- CaZnAl (space group Imm2), (100) surface, 6.8 Å film: BLYP (remark: doubtful: it includes the strain energy of another functional's geometry) specific surface energy 0.84 J m-2
- Ni3C (space group R-3c), Cl substituting for C, 1 in 8: PBEsol (remark: doubtful: the average over energy may be far from the value at the Fermi level itself, and can even change the other way) density of states N(E) averaged over approximately EF ± 0.4 eV 0.636 states/eV per atom
- Mn1 Na2 Se4 Sn1 (space group P-4), neutral Cu interstitial (Cu_i), periodic cell with 32 atoms: HSE06 calculated max. energy gap near EF 0.438 eV, largest local magnetic moment (spin contribution) 4.456 Bohr magnetons
- Co2 Ge2 Pd1 Pt1 (space group P4mm), Ga incorporated on the Ge sublattice (Ga_Ge) (next to 4 Co, 1 Pd and 4 Pt), on 1 of 8 sublattice sites: PET-OMat-S (machine-learned potential) substitution energy E_sub 0.14 eV
- IrNi3CuAl5 (space group P4mm), neutral Al-on-Ni antisite (next to 8 Al), 40-atom cell, from the pure elements: r2SCAN E_f 1.63 eV
- As2 P1 Te3 Y6 (space group P-1), Cl incorporated on the Te sublattice (Cl_Te) (site 2 of 2), on 1 of 9 sublattice sites: PBEsol density of states N(E) averaged over approximately EF ± 0.4 eV 0.356 states/eV per atom
- Hg1 S1 Te3 Zn3 (space group P3m1): BEEF-vdW (remark: doubtful: it includes the strain energy of another functional's geometry) E_f -0.36 eV/atom
- Sc1 Y2 Zn1 (space group P4mm), Ca incorporated on the Y sublattice (Ca_Y) (next to 1 Sc, 8 Y and 4 Zn), on 1 of 16 sublattice sites: r2SCAN+SOC (remark: doubtful: it includes the strain energy of another functional's geometry) substitution energy E_sub 0.33 eV